DFT results

- rhombohedral Zn3Cd2S3Te2 (R3m): PBEsol (remark: doubtful: two programs disagree under PBEsol) κL,c(300 K) 1.605 W m⁻¹ K⁻¹
- Pt5AlSi (P4/mmm): LDA average volume per atom 14.6 Å³ per atom